DFT results

| formula | symmetry | system | method | remark | ¹⁷O Fermi contact term [MHz] | anisotropic part b of the ¹⁷O hyperfine interaction (A∥ = a_iso + 2b) [MHz] |
|---|---|---|---|---|---|---|
| o-HfO2 | No. 29 | titanium–silicon defect pair (TiHf–SiHf), charge -3, spin 3/2, about C1 symmetry, nucleus: O with 3 Hf at 2.08 to 2.14 Å, 5.76 Å from the atom with the most spin | r2SCAN on HSE06 geometries | a state with opposed spins is lower; the ground state is unsure; the electron may be partly the host's own; in a test radical the isotropic part was over 25% off the all-electron value | -15.7 | -1.41 |